Task: estimate the r2SCAN+rVV10 result for C12H12CaN2O8 (space group #14).
Answer: bulk modulus 22 GPa

Q: What does r2SCAN+rVV10 give for Li2TlSbBr6 (space group #148)?
A: The average volume of lithium atoms by Bader partitioning is 3.9 Å^3, the average volume of thallium atoms by Bader partitioning is 33.5 Å^3, the average volume of antimony atoms by Bader partitioning is 20.1 Å^3 and the average volume of bromine atoms by Bader partitioning is 38.3 Å^3.

Task: estimate the r2SCAN+rVV10 result for the niobium platinum telluride Nb2PtTe6 (space group #12) (remark: metallic, and in good metals electrons carry most of the heat).
Answer: ratio of bulk to shear moduli (K/G) 2.00, longitudinal sound velocity 2.68 km/s, transverse sound velocity 1.47 km/s, average acoustic velocity 1.64 km/s, θ_D 162 K and κ_min 0.34 W/(m K)

Task: estimate the r²SCAN result for the potassium sodium thallium fluoride KNaTlF5 (space group #15).
Answer: ΔE(VB1–VB2) 0.00 eV

Task: estimate the r2SCAN + SOC result for the lithium calcium tantalum sulfide Li3Ca2TaS6 (space group #12).
Answer: VB spin splitting 0.00 meV, spin-splitting coefficient α_VB 0.00 eV Å, SOC-induced conduction-band spin splitting 0.00 meV and conduction-band spin-splitting coefficient α 0.00 eV Å

Q: What does r²SCAN give for intermetallic Mg14ZnGa (space group #38)?
A: The unscreened plasma energy of the conduction electrons is 5.78 eV, the minimum Drude plasma frequency over polarization directions is 5.70 eV, the lowest plasmon energy ħω_pl is 11.28 eV, the −ε′/ε″ (633 nm) is 2.8, the fraction of incident sunlight absorbed by an opaque specimen is 12 % and the fraction of daylight transmitted by a 10-nm-thick film is 20 %.

Task: estimate the r²SCAN result for intermetallic Sc2NiAl3 (space group #194).
Answer: Im ε_inter at ħω = 0.5 eV 74, Im ε_inter at ħω = 0.75 eV 47, Im ε_inter at ħω = 1 eV 30, Im ε_inter at ħω = 1.25 eV 24, Im ε_inter at ħω = 1.5 eV 23 and Im ε_inter at ħω = 2 eV 22

Task: estimate the r²SCAN result for Ba4Pd3Pt (space group Pmm2).
Answer: atomic volume 30.3 Å^3/atom

Task: estimate the r²SCAN result for intermetallic Ag13Au3 (space group #38).
Answer: E_form -0.04 eV atom⁻¹

Task: estimate the r²SCAN result for the cesium sodium zinc oxide CsNaZn3O4 (space group #8).
Answer: computed lowest direct bandgap 2.02 eV

Task: estimate the r²SCAN result for the gadolinium tin germanide GdSnGe (space group #63).
Answer: unscreened plasma energy of the conduction electrons 4.90 eV, minimum Drude plasma frequency over polarization directions 2.59 eV, lowest plasmon energy ħω_pl 14.46 eV, −ε′/ε″ (633 nm) 0.06, fraction of incident sunlight absorbed by an opaque specimen 42 % and fraction of daylight transmitted by a 10-nm-thick film 29 %

Task: estimate the r²SCAN result for the strontium copper silver antimonide Sr2Cu3AgSb4 (space group #115).
Answer: lightness (L*) 69, color coordinate a* -2, b* -7 and chroma (C*_ab) 8